Formula; Symmetry; Functional; Remark; Formation enthalpy [eV/atom]
SnTaTi; I4/mmm, #139; HSE06 hybrid DFT; doubtful: it includes the strain energy of another functional's geometry; -0.24
Zr2Pd3PtSi4; C222; GAM; doubtful: it includes the strain energy of another functional's geometry; -0.83